GaAuSe2(101) slab [I-42m], 15.4 Å film; r2SCAN-L; calculated smallest valence-to-conduction band gap at the same k-point 1.524 eV
CaHOF [Pmn21], (100) surface, 5.3 Å film; LDA (remark: doubtful: it includes the strain energy of another functional's geometry); specific surface energy 1.1 J/m^2
Ir4Mn(110) slab [I4/m], 4.2 Å film; HISS (remark: not the ground state; doubtful); WF 5.0 eV
MgCd5S2Se4 [R3], In substituting for Cd (next to 1 S and 3 Se), 1 in 10; r2SCAN+D3(BJ)-ATM (remark: doubtful: the moment doesn't fit the electron count, so bands are partly filled on this k-mesh); net magnetic moment of the simulation cell (spin only) 0.778 Bohr magnetons; maximum local spin moment 0.179 Bohr magnetons
BiO2 [Pnna], Ge substituting for Bi (site 1 of 2), 1 in 16; r2SCAN+D3(BJ)-ATM; calculated largest gap near EF 1.325 eV; calculated energy gap between occupied and unoccupied states 0.000 eV [experiment: undoped BiO2 (monoclinic, C2/c): optical gap = 2.0 eV (powder, UV-Vis diffuse reflectance)]
Zn13Ni(110) slab [C2/m], 12.0 Å film; HISS (remark: doubtful: it includes the strain energy of another functional's geometry); specific surface energy 1.0 J/m^2
MnCrVTi [P4mm]; r2SCAN; unit-cell parameter a 2.917 Å; lattice parameter c 5.925 Å
ZrTi2WN2 [Amm2], (010) surface, 3.5 Å film; LDA; WF 3.2 eV
MgIrRhAl [F-43m], (110) surface, 10.7 Å film; vdW-DF2; specific surface energy 1.6 J/m^2
zinc-blende GaN [F-43m], Cu substituting for Ga, 1 in 16; r2SCAN; net magnetic moment of the simulation cell (spin only) 2 Bohr magnetons; maximum local spin moment 0.705 Bohr magnetons
Al8RuOs2Fe [Pm]; PBEsol; atomic volume 14 Å^3/atom
In3PdMg12 [P4/mmm], Ca substituting for Mg (site 1 of 5), 4.17% Ca; LAK; near-Fermi-level density of states (DOS, window half-width ≈ 0.4 eV) 0.397 states/eV per atom
AlSi2O6 [C222], neutral Al vacancy, 36-atom cell, from the pure elements; BLYP (remark: doubtful: it includes the strain energy of another functional's geometry); formation energy E_f 14.7 eV
Heusler SnCuRh2, Pt substituting for Rh, 1 in 16; PBEsol; near-Fermi-level density of states (DOS, window half-width ≈ 0.4 eV) 0.411 states/eV per atom
Cd5S2Se2Te [Cm], (010) surface, 6.4 Å film; PET-OMAD-S (machine-learned potential); specific surface energy 0.4 J/m^2
AlAg2BS4 [C2]; EV93; calculated bandgap energy 2.7 eV
BeSe [P-3m1]; SOGGA11; me* 0.44 m0
SnNiMn(11-20) slab [P63/mmc], 8.6 Å film; TM; calculated bandgap energy 0.0 eV
Ca3AuSn3Ge2 [P31m]; HISS; near-Fermi-level density of states (DOS, window half-width ≈ 0.4 eV) 0.319 states/eV per atom
Zr2CoNiGe2 [P-4m2]; AM05; near-Fermi-level density of states (DOS, window half-width ≈ 0.4 eV) 0.725 states/eV per atom; spin polarization ratio near the Fermi energy -2.55 %; maximum local spin moment 0.301 Bohr magnetons
Pt3V2S3Se7 [Cm], atomically thin sheet, 1 layer; PBEsol; magnetic moment 0.1 μB per atom
Mg2LaPd [Cmcm]; r2SCAN; formation energy from the elements -0.5 eV per atom
Hf2RuPdBi2 [I-42d]; HSE06; calculated smallest valence-to-conduction band gap at the same k-point 0.714 eV; mh* (harmonic average over directions) 0.303 m0
WO3 [Pm-3m], Au substituting for W, 1 in 8; PBEsol+SOC (remark: doubtful); net magnetic moment of the simulation cell (spin only) 0.008 Bohr magnetons; maximum local spin moment 0.001 Bohr magnetons
Mg2Si3O8(110) slab [C2/m], 14.2 Å film; optB88-vdW (remark: doubtful: it includes the strain energy of another functional's geometry); specific surface energy 1.5 J/m^2
Ag2NaPS4 [I-42m], neutral Ag on the P site, 32-atom cell, from the pure elements; r2SCAN; formation energy E_f 4.6 eV
Zn15AlCd8S24 [P3m1]; HSE06 (remark: doubtful); maximum local spin moment 0.000 Bohr magnetons
D03 Fe3Ge, Ga substituting for Ge, 1 in 8; LDA; near-Fermi-level density of states (DOS, window half-width ≈ 0.4 eV) 0.985 states/eV per atom; spin polarization ratio near the Fermi energy -9.52 %; net magnetic moment of the simulation cell (spin only) 42.65 Bohr magnetons; maximum local spin moment 2.455 Bohr magnetons
PtBa2Si(010) slab [Amm2], 5.0 Å film; SG4; near-Fermi-level density of states (DOS, window half-width ≈ 0.2 eV) 0.677 states/eV per atom
Ni2Co3(11-20) slab [R-3m], 4.9 Å film; SevenNet-0 (machine-learned potential); specific surface energy 2.3 J/m^2
CuRb2F5 [P4/mmm], neutral Cu vacancy, 32-atom cell; r2SCAN; average outward relaxation of the first-neighbor shell around the defect 0.995 Å; max. displacement of host atoms 1.474 Å
SnRbCl2I [P-1]; PBEsol; formation energy from the elements -1.3 eV per atom